W4SiC3 in Fmm2; LDA (remark: doubtful: it includes the strain energy of another functional's geometry); E_f 0.1 eV atom⁻¹
Rh4Cr in I4/m, -0.5% [100] uniaxial strain; r²SCAN; unit-cell parameter c 3.813 Å; density 11.31 g/cc; average nearest-neighbor distance ⟨d_NN⟩ 2.661 Å; minimum distance from Cr to its nearest neighbors 2.658 Å; longest Cr–X distance (X = first-shell neighbor) 2.691 Å; mean transverse strain ε_trans 0.153 %
MgCd2Hg2Se5 in I-4m2; PBEsol; c44 21.92 GPa; isotropic Poisson ratio (VRH) 0.367; polycrystalline longitudinal sound velocity 3.367 km s⁻¹; v_t (polycrystal) 1.541 km s⁻¹; Debye characteristic temperature from elastic data 170.3 K
BiAgNa2 in Cmcm; HSE06; atomic volume 28 Å^3/atom
InCu2Co in P4/mmm, at the lattice parameters of PdCu2In; r²SCAN; density of electronic states g(E) within roughly 0.2 eV on either side of the Fermi level 0.337 states/eV per atom; Fermi velocity averaged over the Fermi surface 6.906 10⁵ m/s; near-E_F spin polarization -12.60 %; maximum site-projected spin moment 1.906 μB; Drude plasma energy ħω_p averaged over directions 6.491 eV; ab-plane unscreened plasma frequency 6.590 eV
BaAuCdGe2 in I-4m2; PBEsol; lowest ω_opt(Γ) (< 0 if imaginary) 35.44 cm-1; phonon-limited basal-plane resistivity at 300 K 26.02 uOhm cm; phonon-limited electrical resistivity ρ_c at 300 K 22.44 uOhm cm; electron-phonon interaction constant lambda 0.439; mean free path of electrons at 300 K 8.650 nm
Hf3S4Te2 in C2/m; HSE06+D3(BJ) (remark: without LO-TO splitting); top zone-centre optical mode 336 cm-1
AuPt2 in Immm; HSE12s; density of electronic states g(E) within roughly 0.2 eV on either side of the Fermi level 0.899 states/eV per atom; Fermi velocity averaged over the Fermi surface 4.710 10⁵ m/s
LiBSe2 in I-42d, under 3 GPa pressure; HSE06; computed band gap E_g 2.6 eV
Bi2Sr4O in I4mm; HSE12; computed smallest direct gap 1.854 eV
barium thiosilicate in P21/m; HSE06; density 3.723 g/cc; average nearest-neighbor distance ⟨d_NN⟩ 2.412 Å; lattice constant a 6.710 Å; lattice constant b 6.763 Å; unit-cell parameter c 8.922 Å; cell angle beta (conventional cell) 108.3 °; vs experiment: Ba2SiS4 (orthorhombic, Pnma): density 3.93 g/cm³ (X-ray density)
VNi3Se4 in P-43m; mBEEF; density of electronic states g(E) within roughly 0.2 eV on either side of the Fermi level 1.209 states/eV per atom